Computed values

When the chromium sulfide CrS2 [I-42d] is calculated with rev-vdW-DF2, the density of electronic states g(E) within roughly 0.2 eV on either side of the Fermi level is 0.472 states/eV per atom, the electron spin polarization in an energy window around EF is 78.33 % and the maximum atom-resolved spin moment is 2.044 Bohr magnetons.

When the tin iron niobium oxide Sn2FeNbO6 [P4/mmm] is calculated with GGA-PBE, the density of electronic states g(E) within roughly 0.2 eV on either side of the Fermi level is 0.336 states/eV per atom, the electron spin polarization in an energy window around EF is -53.11 % and the maximum atom-resolved spin moment is 2.840 Bohr magnetons.

We ran optB88-vdW on the iron arsenide FeAs [F-43m] and found that its density of electronic states g(E) within roughly 0.2 eV on either side of the Fermi level is 0.872 states/eV per atom and its mean magnitude of the group velocity on the Fermi surface is 3.299 10⁵ m/s.

We ran GGA-PBE on GeSiTa [Cm] (constrained to the WGeSi lattice) and found that its density of electronic states g(E) within roughly 0.2 eV on either side of the Fermi level is 0.253 states/eV per atom.

When VSiC2 [P63mc] (-0.75% uniaxial strain along [1-100]) is calculated with GGA-PBEsol, the density of electronic states g(E) within roughly 0.2 eV on either side of the Fermi level is 0.496 states/eV per atom, the E_strained − E_unstrained is 0.644 meV per atom and the σ_uniaxial (tensile > 0) is -2.516 GPa.

When TiNbCu2 intermetallic [Pmm2] (constrained to the TiVCu2 lattice) is calculated with DFT-LDA, the density of electronic states g(E) within roughly 0.2 eV on either side of the Fermi level is 0.661 states/eV per atom and the mean magnitude of the group velocity on the Fermi surface is 4.266 10⁵ m/s.

When TaNb2WRu2 intermetallic [P4mm] ((110) in-plane biaxial strain of +0.75%) is calculated with TPSS, the density of electronic states g(E) within roughly 0.2 eV on either side of the Fermi level is 0.844 states/eV per atom.

We ran r²SCAN on TiSiN [I41md] (+0.8% biaxial strain in the (001) plane) and found that its density of electronic states g(E) within roughly 0.2 eV on either side of the Fermi level is 0.257 states/eV per atom, its electron spin polarization in an energy window around EF is 31.96 %, its maximum atom-resolved spin moment is 0.738 Bohr magnetons, its E_strained − E_unstrained is 1.230 meV per atom and its ⟨σ∥⟩ (tension positive) is 2.244 GPa.

We ran GGA-PBE on Pd3PtNiSi5 [P4mm] and found that its density of electronic states g(E) within roughly 0.2 eV on either side of the Fermi level is 0.375 states/eV per atom.

When the lead cadmium selenide PbCdSe2 [P-6m2] is calculated with rev-vdW-DF2 (remark: doubtful), the density of electronic states g(E) within roughly 0.2 eV on either side of the Fermi level is 0.319 states/eV per atom.

When the hafnium vanadium molybdenum nitride HfV2MoN4 [P2/m] ((001) in-plane biaxial strain of -1.6%) is calculated with DFT-LDA, the density of electronic states g(E) within roughly 0.2 eV on either side of the Fermi level is 0.361 states/eV per atom.

We ran r²SCAN on the yttrium aluminum silicide YAl2Si2 [P-3m1] (uniaxial [1-100] strain of +2.4%, laterally clamped) and found that its density of electronic states g(E) within roughly 0.2 eV on either side of the Fermi level is 0.300 states/eV per atom, its E_strained − E_unstrained is 4.920 meV per atom and its σ_uniaxial (tensile > 0) is 3.271 GPa.

We ran GGA-PBE on WMoO5 [Amm2] and found that its density of electronic states g(E) within roughly 0.2 eV on either side of the Fermi level is 0.304 states/eV per atom.

We ran GGA-PBEsol on the barium manganese iron oxide Ba2MnFeO6 [P4/mmm] and found that its density of electronic states g(E) within roughly 0.2 eV on either side of the Fermi level is 0.340 states/eV per atom, its electron spin polarization in an energy window around EF is 53.19 % and its maximum atom-resolved spin moment is 2.894 Bohr magnetons.

When CCrS [Pmn2_1] is calculated with DFT-LDA, the density of electronic states g(E) within roughly 0.2 eV on either side of the Fermi level is 0.635 states/eV per atom.

We ran GGA-PBE on the zinc platinum silicide Zn3Pt3Si2 [Pmmm] (under an applied pressure of 8 GPa) (remark: doubtful: the k-mesh, or the interpolation on it, may be too coarse) and found that its density of electronic states g(E) within roughly 0.2 eV on either side of the Fermi level is 0.303 states/eV per atom.

We ran GGA-PBE on the manganese iron oxide MnFeO3 [R3c] (under an applied pressure of 3 GPa) and found that its density of electronic states g(E) within roughly 0.2 eV on either side of the Fermi level is 0.643 states/eV per atom, its electron spin polarization in an energy window around EF is -40.89 % and its maximum atom-resolved spin moment is 3.825 Bohr magnetons.

When SnGeN2 [I-42d] (at 8 GPa) is calculated with GGA-PBEsol, the density of electronic states g(E) within roughly 0.2 eV on either side of the Fermi level is 0.024 states/eV per atom.

We ran rSCAN on LaPd5 intermetallic [P6/mmm] (constrained to the LaCo5 lattice) and found that its density of electronic states g(E) within roughly 0.2 eV on either side of the Fermi level is 0.485 states/eV per atom.

We ran DFT-LDA on HfNbCN [P4/mmm] (+1.5% biaxial strain in the (001) plane, other dimensions held) and found that its density of electronic states g(E) within roughly 0.2 eV on either side of the Fermi level is 0.357 states/eV per atom and its mean magnitude of the group velocity on the Fermi surface is 7.914 10⁵ m/s.

When sudburyite (PdSb) [P63/mmc] (started as P63/mmc) is calculated with SCAN, the density of electronic states g(E) within roughly 0.2 eV on either side of the Fermi level is 0.443 states/eV per atom and the mean magnitude of the group velocity on the Fermi surface is 7.935 10⁵ m/s.

When KLaNbO6Ti [F-43m] is calculated with GGA-PBEsol, the density of electronic states g(E) within roughly 0.2 eV on either side of the Fermi level is 0.209 states/eV per atom.

When SbNbS4 [Cmmm] is calculated with r²SCAN, the density of electronic states g(E) within roughly 0.2 eV on either side of the Fermi level is 0.261 states/eV per atom.

We ran GGA-PBEsol on Ag6ZnSn intermetallic [Pmm2] (under an applied pressure of 2.5 GPa) and found that its density of electronic states g(E) within roughly 0.2 eV on either side of the Fermi level is 0.320 states/eV per atom.

When TiNbRu4Al2 [P4/mmm] is calculated with WC, the density of electronic states g(E) within roughly 0.2 eV on either side of the Fermi level is 0.624 states/eV per atom.

Experiment gives Pt (Fm-3m) a plasma energy of 6.6 eV (300 K, infrared Drude fit). We ran vdW-DF-C09 on fcc Pt and found that its density of electronic states g(E) within roughly 0.2 eV on either side of the Fermi level is 1.811 states/eV per atom, its mean magnitude of the group velocity on the Fermi surface is 4.287 10⁵ m/s, its direction-averaged ωp is 8.790 eV and its (ρλ)_avg over directions is 3.502 10⁻¹⁶ Ω m².

When LaLi6Sc intermetallic [R-3m] is calculated with GGA-PBE, the density of electronic states g(E) within roughly 0.2 eV on either side of the Fermi level is 1.268 states/eV per atom, the elastic modulus C11 is 26.60 GPa, the elastic modulus C12 is 20.93 GPa, the elastic modulus C13 is 15.58 GPa, the elastic modulus C33 is 27.27 GPa and the elastic modulus C44 is 0.31 GPa.

We ran AM05 on FeB-type SiTi (-1.5% strain applied along the [001] axis) and found that its density of electronic states g(E) within roughly 0.2 eV on either side of the Fermi level is 0.282 states/eV per atom, its E_strained − E_unstrained is 3.071 meV per atom and its σ_uniaxial (tensile > 0) is -4.605 GPa.

We ran GGA-PBEsol on Cr3AlB4 [Pmmm] (+3% uniaxial strain along [010], other dimensions held) and found that its density of electronic states g(E) within roughly 0.2 eV on either side of the Fermi level is 0.499 states/eV per atom, its E_strained − E_unstrained is 12.82 meV per atom and its σ_uniaxial (tensile > 0) is 15.74 GPa.

When AgSn3 intermetallic [Cmmm] (constrained to the AgIn3 lattice) is calculated with GGA-PBEsol, the density of electronic states g(E) within roughly 0.2 eV on either side of the Fermi level is 0.418 states/eV per atom and the mean magnitude of the group velocity on the Fermi surface is 9.048 10⁵ m/s.

We ran GGA-PBEsol on GeSi5W3 [Cm] and found that its density of electronic states g(E) within roughly 0.2 eV on either side of the Fermi level is 0.105 states/eV per atom.

When the zirconium vanadium cobalt silicide ZrVCoSi2 [I-4m2] is calculated with GGA-PBEsol, the density of electronic states g(E) within roughly 0.2 eV on either side of the Fermi level is 0.726 states/eV per atom, the electron spin polarization in an energy window around EF is 4.08 % and the maximum atom-resolved spin moment is 0.876 Bohr magnetons.